First-principles data

RPBE ΔSCF on r2SCAN+rVV10 geometries run on bare Rh(111), surface Rh atom (bonded to 9 Rh, and to C of the adsorbate; 0.1 Å above the adsorbate-free surface's top heavy atom; one of 5 alike) beside the adsorbed product of the step W(CO)5* → W(CO)4* + CO* (earlier: W(CO)6 dissociates at its bond to CO), coverage 1.01 per nm² (remark: its lab check passed, but had no case like this; the product may have lower forms) finished: Rh 3d5/2 binding energy (referenced to the Fermi level, calibrated to one measured line) = 306.91 eV, Rh 3d5/2 chemical shift referenced to the substrate's own Rh 3d5/2 line = -0.31 eV